- S diffusion within the Σ5 symmetric tilt grain boundary with (310) boundary plane and [001] tilt axis in fcc Au: RPBE (remark: the same calculation in r2SCAN missed its lab check) ΔE_sub of S relative to the most stable S state there 0.00 eV, relative energy of the substitutional S–vacancy pair on Au sites, referenced to the most stable S state there 0.01 eV, energy penalty for S as an interstitial or interstitialcy relative to its most stable state there 0.35 eV
- Q³ α-cristobalite SiO2(101) surface (4.9 SiOH nm⁻²), band of the O-H stretch of hydrogen-bonded OH bonded to Hf and Si (one mode per cell) at the reacting site before the step O-HfCl3* + MeNH2 → O-HfCl2(NHMe)* + HCl (earlier: HfCl4 binds at O-H and loses Cl as HCl), slab model with a cell area of 1.6 nm²: r2SCAN+rVV10 (remark: such values missed their lab check in r2SCAN+rVV10) vibrational frequency in the harmonic approximation 3537 1/cm, harmonic frequency ω of the deuterated analog (D for H) 2576 1/cm
- bixbyite indium oxide in Ia-3, No. 206, silicon–nitrogen complex (Si_{In}–N_{O}), charge +4, C1 symmetry, local vibrational mode: the 4th highest of 6 found about its light atoms: r2SCAN (remark: its lab check passed, but had no case like this; the defect has a further local mode, which wasn't calculated) harmonic vibrational frequency shift on substituting ³⁰Si for the defect's ²⁸Si -5.3 1/cm, harmonic ¹⁴N → ¹⁵N isotope shift for the defect N atom -1.4 1/cm, ¹⁶O → ¹⁸O isotope shift of the harmonic frequency for an O atom 1.65 Å from the defect Si atom -28.0 1/cm
- a shorted capacitor of polar (Pca21) Hf0.5Zr0.5O2 (001) on Ti-ended TiN(111) and under Al(111), 8 cation planes thick, ordered alloy, rock-salt TiN and fcc Al strained to fit the film, abrupt single-domain model, polarization counted from cubic fluorite, at the bottom electrode: r2SCAN+rVV10 (remark: this method missed its lab check; the top electrode is strained by up to 6.9%; an electrode reconstructed; includes any change in the interface's bonding) switching-induced shift of the electron injection barrier (P away from minus toward the electrode) 0.67 eV, effective screening length 0.055 Å
- amorphous SiBCN (hydrogen content 8 at.%, cell composition Si28B24N54C8H10), reaction B-C + HBr → B-Br + H-C of one molecule with one B-C bond, at one 1.61 Å bond picked for a low transition state and for a low product, with the attacked B bonded to 2 N and 1 C, and the leaving C to 4 B at angles of 109°, 111° and 118° to the bond: transition-state theory on r2SCAN+rVV10 (remark: not checked against measurements; the glass is a bond-switching model; this glass's gap and easiest reactions may be those of defects; no tunnelling or back reaction) log10(k/s⁻¹) at 400 °C, with the molecule already next to the bond -3.1, log10(r/s⁻¹) for the per-bond rate r at 400 °C and an equilibrium gas pressure of 1 bar -4.8, log10(k/s⁻¹) at 900 °C, with the molecule already next to the bond 3.6, log10(r/s⁻¹) for the per-bond rate r at 900 °C and an equilibrium gas pressure of 1 bar -0.2
- gaseous SiMeI3, name: triiodo(methyl)silane: binary-encounter-Bethe (BEB) theory on G0W0 levels//ωB97X-D3(BJ) (remark: not checked against measurements) electron energy at the ionization cross section maximum 56 eV
- hydrogen migration along a Σ5 [001](210) symmetric tilt grain boundary of bcc-Nb: PBEsol (remark: the same calculation in r2SCAN missed its lab check) barrier to interstitial diffusion of H along [001] 0.20 eV, barrier to interstitial diffusion of H along [1-20] 0.35 eV
- luzonite Ga0.75Al0.25As in P-43m, No. 215, tungsten interstitial, atomically ordered alloy: r2SCAN with HSE06 band edges (remark: a lower state may be missing; such peaks were too low in GaN) PL band maximum ħω_max for radiative capture of a VBM hole in charge state 0 0.74 eV
- amorphous oxide with a metal composition of In:Ga:Zn = 3:1:2, 12 non-hydroxyl O atoms (those within 4 Å of the defect) at interstitial H (charge -1; as a hydroxyl; nearest metals Ga at 2.3 Å, In at 2.6 Å, In at 2.8 Å, In at 2.8 Å and Ga at 3.0 Å): r2SCAN (remark: not checked against measurements; a learned potential made the glass; it may ionize in a larger cell; metals trap two of the electrons, and in HSE06 such forms are almost never as stable as charge +1; without the cell's charged background, about 0.2 eV higher per unit of positive charge) site-averaged initial-state O 1s CLBE shift relative to the same sites without the defect -0.02 eV
- pristine β-Ga2O3(010), surface Ga atom (bonded to H and 3 O; level with the adsorbate-free surface's top heavy atom) beside reacted SiH(NMe2)3 (split into C4H12N2Si (on Ga and O), H (on Ga) and C2H6N (on Ga)), at a coverage of 0.73/nm²: r2SCAN ΔSCF on r2SCAN+rVV10 geometries (remark: its lab check passed, but had no case like this; the surface is metastable, as it has a lower form; its calibration, in a metal, may not carry over; other products may be lower) Ga 2p3/2 core-level binding energy (CLBE, from the surface's pre-adsorption vacuum level, aligned to one measured peak) 1122.16 eV
- the reaction IrCl(CO)3* + Al* → Ir(CO)3* + AlCl* on Ir(111) precovered with 11.6 Al per nm², 1.03 nm² cell: optB88-vdW//rev-vdW-DF2 (remark: the same calculation in rev-vdW-DF2 missed its lab check on clean surfaces' barriers; the surface itself rearranges; an adsorbed state may be short-lived; it may split as it lands; the layer rearranges into a higher form than its reference, and a lower one may exist; the barrier may be too high, as the path starts above the reactants' lowest state; the search may have missed a lower arrangement of the layer; the path may rise further; only an estimate, as no saddle converged) activation barrier from reactants adsorbed at infinite separation 1.38 eV
- gas-phase ligand exchange Co(tmeda)Cl2 + Al(C2H5)3 → Co(tmeda)(C2H5)Cl + Al(C2H5)2Cl, tmeda: tetramethylethylenediamine: PW6B95-D3(BJ)//ωB97X-D3(BJ) (remark: not checked against measurements) enthalpy of reaction at 298 K 26.8 kJ mol⁻¹